First-principles data

Ge–N bond cleavage in GeF<sub>3</sub>-NHGe(OH)<sub>3</sub> (a cluster model of an oxidized germanium nitride surface) by OH⁻ in aqueous solution, explicit solvation by 3 further H2O, 1 mol dm⁻³ etchant, by an associative mechanism by LC-ωPBE-D3(BJ)/SMD//B3LYP-D4 (remark: this method missed its lab check; in ωB97M-V/SMD it lies below a neighboring minimum, so is no barrier from that side) => Gibbs free energy of TS2 (2 H transfers) relative to the separated reactants at 25 °C -39.2 kJ/mol, Gibbs free energy of TS3 (Ge-O bond formation) relative to the separated reactants at 25 °C -74.0 kJ/mol
aqueous SiF<sub>3</sub>-NHCH<sub>3</sub> + HF + H<sub>3</sub>O⁺ reaction (Si–N cleavage, SiCN cluster model), 3 extra explicit H2O, [preassociated etchant] = 1 M, associative mechanism by LC-ωPBE-D3(BJ)/SMD//B3LYP-D4 (remark: this method missed its lab check; no saddle was found, so a constrained structure stands in for it) => free energy of the second transition state (Si–F bond formation and hydrogen transfer) with respect to the isolated reactants at 25 °C -24.0 kJ/mol
reaction in which H<sub>2</sub>O<sub>2</sub> keeps its own O–O bond while splitting the Ti–O bond of TiF<sub>3</sub>–OSi(OH)<sub>3</sub> (a cluster model of titanium silicate) in water, 3 additional explicit H₂O, etchant at 1 mol L⁻¹, path starting with binding of the new group at the metal center by PBE0-D3(BJ)/SMD//B3LYP-D4 (remark: this method missed its lab check; in ωB97M-V/SMD it lies below a neighboring minimum, so is no barrier from that side; includes the metal's uptake of water; the metal may hold too few waters; forms with a further bridge, which can be much lower, were left out) => Gibbs energy ΔG of transition state 2 (transfer of hydrogen) relative to the infinitely separated reactants at 25 °C -12.0 kJ/mol, ΔG‡ for H transfer via TS3 measured from the separated reactants at 25 °C -18.1 kJ/mol, ΔG(isolated reactants → H-transfer TS4) at 25 °C -20.6 kJ/mol
SiF<sub>2</sub>–NH linkage (Si–N) in the cyclic silicon nitride cluster SiF<sub>2</sub>NH(SiH<sub>2</sub>NH)<sub>3</sub> cleaved by HF together with H<sub>3</sub>O⁺ in aqueous solution, 3 extra explicit H2O, [preassociated etchant] = 1 M, associative mechanism by LC-ωPBE-D3(BJ)/SMD//B3LYP-D4 (remark: this method missed its lab check; in ωB97M-V/SMD it lies below a neighboring minimum, so is no barrier from that side) => Gibbs energy ΔG of transition state 2 (transfer of hydrogen) relative to the infinitely separated reactants at 25 °C -8.7 kJ/mol
the aqueous cleavage of the Si-Ge bond of SiH3-GeH3 (a cluster model of SiGe) by water (helped by H3PO4), 3 further explicit waters, etchant at 1 mol/L, direct path with no adduct by ωB97M-V/SMD//B3LYP-D4 (remark: this method missed its lab check; in ωB97M-V/SMD it lies below a neighboring minimum, so is no barrier from that side) => Gibbs free energy of TS2 (2 H transfers) relative to the separated reactants at 25 °C 108.1 kJ/mol
the aqueous cleavage of the Si-O bond of Si(GeH3)3-OH (a cluster model of SiGe) by HF with H3O⁺, 3 further explicit waters, etchant at 1 mol/L, its parts already together, associative path by r2SCAN-D4/SMD//B3LYP-D4 (remark: this method missed its lab check; no saddle was found, so a constrained structure stands in for it) => ΔG of TS2 vs. separated reactants (Si–O cleavage, 25 °C) 54.6 kJ/mol
aqueous cleavage of the Ge-Ge bond of Ge(OGeH3)(GeH3)2-GeH3 (a cluster model of germanium under its native oxide) by HF, explicit solvation by 3 extra waters, 1 molar etchant, direct channel, not via an adduct by PBE0-D3(BJ)/SMD//B3LYP-D4 (remark: this method missed its lab check; in ωB97M-V/SMD it lies below a neighboring minimum, so is no barrier from that side) => Gibbs energy ΔG of transition state 2 (transfer of hydrogen) relative to the infinitely separated reactants at 25 °C 124.1 kJ/mol
the aqueous oxidation of the Si-H bond of Si-H at a corner of a ten-atom cage cut from silicon and capped with H, as on a (111) face (a cluster model of silicon) by H2O2 with NH3, 3 further explicit waters, etchant at 1 mol/L, its parts already together, multistep oxidation by ωB97M-V/C-PCM//B3LYP-D4 (remark: this method missed its lab check; probably too high, as this functional overestimates saddles with a long O-O bond) => G<sub>rel</sub> of TS2 (H–O formation + Si–H scission + O–O scission + H transfer, 25 °C, zero at isolated reactants) 124.6 kJ/mol
aqueous SiH(GeH<sub>3</sub>)<sub>2</sub>-OH + HF + H<sub>3</sub>O⁺ reaction (Si–O cleavage, SiGe cluster model), 3 extra explicit H2O, [preassociated etchant] = 1 M, associative mechanism by r2SCAN-D4/SMD//B3LYP-D4 (remark: this method missed its lab check; no saddle was found, so a constrained structure stands in for it) => ΔG of TS2 vs. separated reactants (Si–O cleavage, 25 °C) 23.7 kJ/mol
Ge(OH)<sub>3</sub>-OH(aq) hydrolysis via Ge–O scission, associative reaction in pure water with 3 more waters included explicitly by ωB97M-V/C-PCM//B3LYP-D4 (remark: this method missed its lab check; in ωB97M-V/SMD it lies below a neighboring minimum, so is no barrier from that side) => Gibbs free energy of TS2 (2 H transfers) relative to the separated reactants at 25 °C 63.5 kJ/mol, Gibbs free energy of TS3 (2 H transfers) relative to the separated reactants at 25 °C 65.7 kJ/mol, Gibbs free energy of the fourth transition state (Ge-O bond cleavage) relative to the separated reactants at 25 °C 30.1 kJ/mol
the aqueous oxidation of the Si-Si bond of Si(OH)3-SiH2OH (a cluster model of silicon) by H2O2, 3 further explicit waters, etchant at 1 mol/L, multistep oxidation by ωB97M-V/SMD//B3LYP-D4 (remark: this method missed its lab check; in ωB97M-V/SMD it lies below a neighboring minimum, so is no barrier from that side) => Gibbs energy ΔG of transition state 2 (transfer of hydrogen) relative to the infinitely separated reactants at 25 °C 60.6 kJ/mol
the aqueous cleavage of the Si-Ge bond of SiH(GeH3)2-GeH3 (a cluster model of SiGe) by F⁻ with NH4⁺, 3 further explicit waters, etchant at 1 mol/L, its parts already together, associative path by PBE0-D3(BJ)/SMD//B3LYP-D4 (remark: this method missed its lab check; no saddle was found, so a constrained structure stands in for it) => ΔG of TS2 vs. separated reactants (Si–Ge cleavage, 25 °C) 99.1 kJ/mol